Computed values

At the r2SCAN+rVV10 level, rhombohedral CaPbF4 in R-3m, rhombohedral (-2% biaxial strain parallel to (0001)) shows a calculated smallest direct gap of 5.295 eV.
At the DFT (PBEsol) level, rocksalt cadmium telluride shows a density of states within about 0.2 eV of the Fermi level of 0.444 states/eV per atom and a mean Fermi velocity of 5.956 10⁵ m/s.
According to GW (G0W0 from PBE), orthorhombic NaSi2N3 in Cmc21, orthorhombic (uniaxial [010] strain of -1.6%) has a calculated band gap of 6.13 eV.
According to DFT (PBEsol), monoclinic MnZnS2 in Cm, monoclinic (+1.5% biaxial strain parallel to (010)) has a largest spin moment on one atom of 4.018 μB, an energy relative to the unstrained cell of 2.982 meV/atom and a mean in-plane stress, positive in tension of 1.724 GPa.
According to DFT (PBE), rhombohedral Hf2RuNiSi2 in R-3m, rhombohedral (remark: doubtful) has a density of states within about 0.2 eV of the Fermi level of 0.270 states/eV per atom.
At the DFT (PBE) level, rhombohedral ScGa2AlS6 in R3, rhombohedral (remark: doubtful: it includes the strain energy of another functional's geometry) shows a formation energy of -0.96 eV/atom.
According to DFT (PBEsol), monoclinic K3Na3Cu6As4 in Cm, monoclinic has a formation energy of -0.24 eV/atom.
According to DFT (PBE), cubic lithium bismuthide (-1.2% biaxial strain parallel to (001)) (remark: without LO-TO splitting) has a highest zone-center phonon frequency of 325 cm-1.
At the PBE+D3 level, trigonal CdZn5S5Se in P3m1, trigonal (+2% biaxial strain parallel to (11-20)) shows a volume of 21.2 Å³/atom.
At the MACE-MPA-0 (machine-learned potential) level, MnSnSe3 in R3 shows an elastic constant C44 of 11.39 GPa, a Poisson's ratio (Hill average) of 0.279, a longitudinal speed of sound in a polycrystal of 3.119 km/s, a transverse speed of sound in a polycrystal of 1.728 km/s and an elastic Debye temperature of 196.4 K.
At the DFT (PBE) level, Sn3Ge3N8 in Pm (+1.5% biaxial strain in the (100) plane) shows a longest distance from Sn to its first shell of neighbours of 2.107 Å and a strain normal to the (100) plane of -1.483 %.
At the MACE-MPA-0 (machine-learned potential) level, monoclinic PtNiGeSi in Pm, monoclinic (-1.5% biaxial strain parallel to (010)) shows an energy relative to the unstrained cell of 3.115 meV/atom and a mean in-plane stress, positive in tension of -2.300 GPa.